DFT results

| crystal | symmetry | system | method | remark | result | experiment |
|---|---|---|---|---|---|---|
| Y4HfZr3O14 | R-3m | - | SevenNet-l3i5 (machine-learned potential) | - | G_VRH 86.17 GPa; Young's modulus (Voigt–Reuss–Hill average) 220.3 GPa; highest phonon frequency at q = 0 for the cell used in the calculation 764.1 1/cm; ΔE_mix vs. Fd-3m Y2Hf2O7 and Fd-3m Y2Zr2O7 -0.112 meV per atom; polycrystalline Poisson's ratio ν (Hill average) 0.278; longitudinal sound velocity vl (polycrystalline) 6.968 km s⁻¹ | - |
| tetragonal BaTaNO2 | P4/mmm | - | DFT (PBE) | - | ΔEf -2.4 eV per atom | - |
| NiGa2S4 | - | neutral Ni vacancy in a sheet, 28-atom cell | r2SCAN meta-GGA | - | vacuum work function 5.4 eV | - |
| SnGeC2 | - | two-dimensional (2D) nanosheet | HSE06@PBE | - | ionisation energy 5.1 eV | - |
| BiSbBr6 | - | sheet | MACE-MPA-0 (machine-learned potential) | - | ΔEf -0.9 eV per atom | - |
| monoclinic SnSi3Ge2N8 | Pm | - | DFT (PBEsol) | - | mean Si–neighbor distance (4 nearest neighbors) 1.764 Å; mean Sn–neighbor distance (4 nearest neighbors) 1.980 Å | - |
| (100) tetragonal GaAlN2 surface | P-4m2 | 4.7 Å thick layer | PBE0@PBE | - | calculated lowest direct bandgap 3.509 eV | - |
| (10-10) wurtzite magnesium telluride surface | P6_3mc | 11.9 Å thick layer | PBE+D3(BJ) | - | ionisation energy 5.8 eV | - |
| (010) orthorhombic Y2Sc3N5 surface | Immm | 9.4 Å thick layer | DFT (PBE) | - | average nearest-neighbor distance 2.242 Å; film thickness (nucleus to nucleus) 7.186 Å; shortest interatomic distance 2.171 Å | - |
| CdSe | Fm-3m | - | DFT (PBEsol) | - | longitudinal sound velocity vl (polycrystalline) 4.067 km s⁻¹; shear sound speed (polycrystalline) 2.155 km s⁻¹; Debye temperature from elastic constants 254.2 K | CdSe (P63mc): longitudinal speed of sound 3.63 km/s, Debye temperature 181 K; CdSe (hexagonal, class 6mm, P63mc): transverse speed of sound 1540 m/s (piezoelectrically stiffened shear mode v4D) |
| SnGe2SiO8 | Imm2 | - | DFT (PBEsol) | - | ΔEf -2.0 eV per atom | - |
| monoclinic In3GaTe2Se2 | Cm | - | r2SCAN+D4 | - | calculated band gap Eg 0.5 eV | - |
| rhombohedral Al5P3As2 | R3m | substitutional Sn on the As site (site 1 of 2), 1 out of 8 | DFT (PBEsol) | doubtful: the moment doesn't fit the electron count, so bands are partly filled on this k-mesh | total spin magnetic moment of the cell 0.556 μ_B; largest atomic spin magnetic moment 0.141 μ_B | - |
| (100) tetragonal SrCdSbF surface | P4/nmm | 8.9 Å thick layer | PBE+D3(BJ) | - | calculated band gap Eg 0.5 eV | - |
| (110) orthorhombic Fe2PtNi surface | Pmmm | 6.3 Å thick layer | DFT (PBEsol) | - | surface energy σ 2.2 J m⁻² | - |
| GdAl2GaO6 | Cm | - | DFT (PBEsol) | - | volume 12 Å^3/atom | - |
| orthorhombic SnSi3 | Fmm2 | - | DFT (PBEsol) | - | ΔEf 0.2 eV per atom | - |
| LaYAl6 | P-6m2 | (11-20) surface, 12.9 Å film | r2SCAN meta-GGA | doubtful: it includes the strain energy of another functional's geometry | surface energy σ 1.2 J m⁻² | - |
| HfMoCN | P3m1 | (11-20) surface, 4.5 Å film | DFT-LDA | doubtful: it includes the strain energy of another functional's geometry | surface energy σ 3.3 J m⁻² | - |
| tetragonal LiBSiO4 | I-4 | neutral Si-site vacancy, relative to the pure elements, supercell of 35 atoms | SevenNet-l3i5 (machine-learned potential) | - | energy of formation 14.4 eV | - |
| monoclinic ZrPtS4 | P2/m | - | PBE+D3(BJ) | - | lattice constant a 5.627 Å; b lattice parameter 3.607 Å; lattice parameter c 5.826 Å; density 5.829 g/cm3; average nearest-neighbor distance 2.449 Å; mean Pt–neighbor distance (6 nearest neighbors) 2.428 Å | - |
| cubic elemental silver (Ag) | Fm-3m | (110) facet, 4.4 Å thick layer | DFT (PBE) | - | surface energy σ 0.9 J m⁻² | Ag (Fm-3m): mean surface energy 1.14 J/m² |
| rhombohedral TaVMo2O11 | R3m | - | PBE+D3(BJ) | - | volume 15 Å^3/atom | - |
| orthorhombic GeSi3 | Pmma | neutral Ge self-interstitial, 32-atom host supercell, Si-rich regime | DFT-LDA | doubtful: it includes the strain energy of another functional's geometry | energy of formation 3.1 eV | - |